First-principles data

[RPA@r2SCAN] In2AgNaS2Te2 [C2]: formation energy from the elements = -0.7 eV per atom
[LAK] Ga2Cd2O5 [R3m] (remark: doubtful: it includes the strain energy of another functional's geometry): formation energy from the elements = -1.7 eV per atom
[rev-vdW-DF2] Al3Ir [P2/c] (remark: doubtful: it includes the strain energy of another functional's geometry): formation energy from the elements = -0.4 eV per atom
[PET-OMAD-S (machine-learned potential)] InSc2N3 [P2/m]: formation energy from the elements = -1.3 eV per atom
[r2SCAN] Au8SeF6 [R-3]: formation energy from the elements = -0.5 eV per atom
[PBEsol] ordered LaSe0.75S0.25 [Pm-3m]: formation energy from the elements = -2.1 eV per atom
[MS2] IrC2 [Immm] (remark: doubtful: it includes the strain energy of another functional's geometry): formation energy from the elements = 1.1 eV per atom
[PBEsol] Al4InBAs6 [P3m1]: formation energy from the elements = -0.2 eV per atom